- mono-Br-terminated Si(111), one Br per top-layer Si, etch step (*Si)2SiBr2 + HBr(g) → (*Si)SiBr3 + *SiH (HBr breaking the Si-Si back bond; once the site has reacted with 1 HBr), 1.15 nm² cell: r²SCAN+rVV10 (remark: includes the strain of a crowded layer; other bonds change too; the saddle covers only a later part of the step) silicon-bromine distance in the transition-state geometry, for the bond that forms 2.84 Å, silicon-hydrogen distance in the transition-state geometry, for the bond that forms 2.26 Å, bromine-hydrogen distance in the transition-state geometry, for the bond that breaks 1.49 Å, Si-Si interatomic distance at the saddle point, a bond the reaction breaks 6.22 Å, lower limit of the imaginary vibrational frequency at the transition state 44 cm-1